1. BaIn2TeSe3 (C2), -3% biaxial strain in the (100) plane: r2SCAN lowest optical phonon at the zone centre (negative if imaginary) 32.03 cm⁻¹, mean electronic relative permittivity 6.364, long-wavelength refractive index (mean over directions) 2.523
2. MgYAu2Cd2 (P-3m1), +1.5% biaxial strain in the (0001) plane, other dimensions held: HSE06 lowest optical phonon at the zone centre (negative if imaginary) 44.79 cm⁻¹
3. trigonal HgSbAs (P3m1): PBEsol lowest optical phonon at the zone centre (negative if imaginary) 70.60 cm⁻¹
4. tetragonal Hg3ZnSe4 (I-42m): Stillinger-Weber (force field) lowest optical phonon at the zone centre (negative if imaginary) 67.67 cm⁻¹